Simulation summary

According to r2SCAN+rVV10, the band of the symmetric C-H stretch of CH2 bonded to C and N (one mode per cell) at the reacting site after the step O-H* + (O)2Hf(NEtMe)2* → (O)3Hf(NEtMe)* + HNEtMe (earlier: Hf(NEtMe)4 binds at O-H and loses NEtMe as HNEtMe, then the grafted group loses NEtMe as HNEtMe to another O-H) on amorphous SiO2 with 4.1 OH/nm² (slab model with a cell area of 1.5 nm²) (remark: not checked against measurements; one small patch, and a learned potential made the glass; the product may have lower forms) has an absolute IR intensity A per cell (E-field perpendicular to the surface) of 12 km/mol.